Simulation summary

Q: What does DFT-r2SCAN give for Nb3BiS6 in P6_322, hexagonal?
A: The bulk elastic modulus is 79 GPa.

Q: What does Boltzmann equation in the hybrid HSE06 give for PtZn2O4 in P4_122, tetragonal (temperature: 300)?
A: The average lattice thermal conductivity at 300 K from the Boltzmann transport equation (HSE06) is 19.72 W m⁻¹ K⁻¹, the HSE06-BTE phonon thermal conductivity at 300 K, minimised over all directions is 18.91 W m⁻¹ K⁻¹, the lattice thermal conductivity anisotropy ratio κ_max/κ_min at 300 K (BTE, HSE06) is 1.13, the mode-averaged relative phonon linewidth ⟨Γ/ω⟩ (HSE06 + BTE, 300 K) is 1.47 % and the fractional contribution of the wave-like channel to κph at T = 300 K (BTE, HSE06 force constants) is 1.84 %.

Task: estimate the DFT-r2SCAN result for Hf3ZrB4 in Pm.
Answer: computed energy gap 0.00 eV

Task: estimate the DFT-r2SCAN result for the (001) surface of CoNiBe2 in Pmc21.
Answer: surface formation energy 2.50 J/m²